Task: estimate the HSE06 on r2SCAN geometries result for a Ga atom (bonded to 4 O; 3.51 Å from the defect) at interstitial H (charge -1; as H on metal; nearest metals Zn at 1.7 Å, In at 1.8 Å, Ga at 3.0 Å, Zn at 3.0 Å and Ga at 3.5 Å) in amorphous InGaZnO₄ quenched at 270 K/ps (remark: such values missed their lab check; a learned potential made the glass; usually not the lowest form at this charge).
Answer: C_Q(⁷¹Ga) -23.4 MHz